Formula  Space group  Case  lab value  Method  Remark  Result
ordered Zr0.5Ti0.5N  #12  ordered R-3m structure  -  PET-OMat-S (machine-learned potential)  -  total energy with respect to the C2/m-ordered phase 0.495 meV/atom
RhAl3  #123  -  -  GGA-PBE  -  atomic volume 15.3 Å3/atom
potassium calcium iodide (KCaI3)  #127  -  -  PET-MAD-S 1.6 (machine-learned potential)  -  atomic volume 43.6 Å3/atom
AlBN2  #156  -1.2% (0001) biaxial strain  -  GW (G0W0@PBE)  -  calculated lowest direct bandgap 6.432 eV
CoCd5O6  #156  -  -  DFT-LDA  -  magnetic moment 0.26 μB per atom
ordered Si0.5Ge0.5  #51  -1.2% (100) biaxial strain  -  PW91  -  atomic volume 21.7 Å3/atom
rubidium cadmium bromide (RbCdBr3)  #221  -  -  GGA-PBEsol  -  lowest optical phonon frequency at Γ (imaginary shown as negative) 25.17 cm⁻¹; birefringence Δn (ne − no) 0.000
Ba2NiMoSe6  #225  at a pressure of 3 GPa  -  GGA-PBEsol  doubtful  magnetic moment 0.13 μB per atom
zinc germanium arsenide (ZnGeAs2)  #160  -  -  GGA-PBEsol  -  average DOS within approximately ±0.2 eV of the Fermi level 0.160 states/eV per atom; average electron speed at the Fermi level 4.880 10⁵ m/s
ZrMoN2  Pmm2  -  -  GGA-PBEsol  -  average DOS within approximately ±0.2 eV of the Fermi level 0.112 states/eV per atom
ordered Hf0.25Ti0.75N  #123  -  -  SevenNet-l3i5 (machine-learned potential)  -  atomic volume 10.2 Å3/atom
AuCuSn8  #21  +1.6% [010] uniaxial strain  -  GGA-PBE  -  maximum first-shell bond length around tin 3.158 Å; mean ε_trans -0.686 %
PbSi2C3  #186  -  -  GLLB-SC  -  calculated band gap 1.23 eV
Zn3S2Se  #21  -  -  PBE+D3(BJ)  -  G_Hill 38.62 GPa; Young's modulus (Voigt–Reuss–Hill average) 99.82 GPa; Voigt-Reuss-Hill Poisson ratio ν_VRH 0.292; longitudinal acoustic velocity (polycrystalline average) 5.080 km/s; aggregate shear-wave velocity VS 2.752 km/s
MgY2Te4  #187  -  -  MS2  -  directionally averaged hole effective mass (harmonic mean) 0.775 m₀
AuAg3  #65  +3% [001] uniaxial strain  -  EAM (force field)  -  atomic volume 17.0 Å3/atom
SrTaNb2O6  #38  -  -  GGA-PBEsol  -  average DOS within approximately ±0.2 eV of the Fermi level 0.325 states/eV per atom
ScInO3  #155  +2% (0001) biaxial strain  -  SevenNet-0 (machine-learned potential)  -  energy relative to the unstrained structure 8.811 meV/atom; mean in-plane stress σ∥ (positive = tensile) 5.564 GPa
GeSi2  I-4m2  +1% biaxial strain in the (001) plane  -  MACE-MPA-0 (machine-learned potential)  -  atomic volume 21.5 Å3/atom
barium zinc tungstate (Ba2ZnWO6)  #225  +1.2% [110] uniaxial strain  -  HSE06@PBE  -  calculated band gap 4.82 eV
ordered CdSe0.5Te0.5  #115  -1.6% (001) biaxial strain  -  PET-OMAD-S+D3(BJ) (machine-learned potential)  without LO-TO splitting  highest Γ-point phonon frequency 183 cm⁻¹
MgCuPI  #123  constrained to the MgCuPBr lattice  -  PBE+D3  -  average DOS within approximately ±0.2 eV of the Fermi level 0.515 states/eV per atom; average electron speed at the Fermi level 4.985 10⁵ m/s
Hf2P2S  #164  -  -  GGA-PBEsol  -  enthalpy of formation -0.88 eV atom⁻¹
La2FeAlO6  #123  at a pressure of 8 GPa  -  GGA-PBEsol  -  atomic volume 10.5 Å3/atom
Y2SSe2  P-6m2  -  -  GGA-PBE  -  volumetric mass density 4.063 g/cm^3; mean distance to the closest neighbouring atom 2.775 Å; lattice parameter a 4.377 Å; c 9.063 Å; average distance from the Y site to its first coordination shell 2.844 Å
carbon dioxide (CO2)  #180  -  CO2 (dry ice, Pa-3): density = 1.563 g/cm³  GGA-PBE  -  volumetric mass density 2.965 g/cm^3; mean distance to the closest neighbouring atom 1.395 Å; lattice parameter a 4.283 Å; c 4.655 Å; smallest separation between any carbon atom and another atom 1.395 Å
WN2  P-6m2  +1% uniaxial strain along [1-100]  unstrained WN2 (phase not stated): density = 7.7 g/cm³ (298 K)  GGA-PBEsol  -  lattice parameter a 2.916 Å; c 3.883 Å; volumetric mass density 12.38 g/cm^3; mean distance to the closest neighbouring atom 1.634 Å; shortest N nearest-neighbour distance 1.411 Å; maximum first-shell bond length around nitrogen 1.411 Å
BaPbSr2Hf4O12  I4/mmm  +1% biaxial strain in the (001) plane  -  r2SCAN meta-GGA  doubtful  directionally averaged hole effective mass (harmonic mean) 1.429 m₀; energy relative to the unstrained structure 3.242 meV/atom
Pb3Si  #156  -  -  GGA-PBEsol  -  enthalpy of formation 0.45 eV atom⁻¹
tantalum nitride (TaN)  #194  -  -  GGA-PBE  -  average DOS within approximately ±0.2 eV of the Fermi level 0.258 states/eV per atom
ScCu2GaO4  #164  -3% (0001) biaxial strain  -  HSE06 hybrid DFT  -  calculated lowest direct bandgap 3.675 eV
magnesium metastannate (MgSnO3)  #161  -3% [0001] uniaxial strain  -  PET-OMat-S (machine-learned potential)  without LO-TO splitting  highest Γ-point phonon frequency 652 cm⁻¹